First-principles data

We ran HSE06 on Al2Ga2TcRe3Si4 [P4mm, #99] and found that its theoretical band gap is 0.9 eV. When gahnite (zinc aluminate) is calculated with an optimally tuned hybrid with spin-orbit coupling, the theoretical band gap is 7.5 eV. When Al3In3SiS8 [C2, #5] is calculated with HSE06, the theoretical band gap is 1.8 eV. When ScCaSb [P4/nmm, #129] is calculated with PBEsol, the theoretical band gap is 0.0 eV. We ran HSE06 on KB4CN3 [Cmcm, #63] and found that its theoretical band gap is 2.6 eV. When BaSiTeSe2 [Pnma, #62] is calculated with HSE06, the theoretical band gap is 2.1 eV. When Ga3InTe4 [P2/m, #10] is calculated with HSE06, the theoretical band gap is 1.4 eV. When RuTi16Mg15O48 [R3, #146] is calculated with G0W0 with spin-orbit coupling, the theoretical band gap is 2.8 eV. We ran HSE06 on Hf15OsO32 [P1] and found that its theoretical band gap is 2.7 eV. When TaSr2N3 [Cmcm, #63] is calculated with r2SCAN, the theoretical band gap is 1.2 eV. We ran r2SCAN on Cr4AlNiTe8 [F-43m, #216] and found that its theoretical band gap is 0.0 eV. We ran HSE06 on NaAlS2 [P-4m2] and found that its theoretical band gap is 3.6 eV.